DFT results

AuBa2O2I (space group R-3m, no. 166)
functional: r2SCAN
lowest optical phonon at the zone centre (negative if imaginary): 41.20 cm⁻¹
mean lattice thermal conductivity at 300 K: 2.990 W/(m K)
lattice thermal conductivity across the c axis at 300 K: 3.252 W/(m K)
lattice thermal conductivity along the c axis at 300 K: 2.468 W/(m K)
mean lattice thermal conductivity at 300 K with a single isotope of each element: 2.996 W/(m K)

BeCd2Te3 (beryllium cadmium telluride) (space group Cc, no. 9)
functional: r2SCAN
static dielectric constant: 10.4

intermetallic CoNi2Mn (space group R-3m, no. 166)
functional: PET-OMat-S (machine-learned potential)
shear modulus (Hill average): 95.84 GPa
Young's modulus (Hill average): 239.2 GPa
elastic constant C11: 316.1 GPa
elastic constant C12: 103.9 GPa
elastic constant C13: 57.40 GPa
elastic constant C33: 355.0 GPa

3R-MoSe2, +1.5% uniaxial strain along [1-100]
functional: HSE06+D3
lowest optical phonon at the zone centre (negative if imaginary): 176.5 cm⁻¹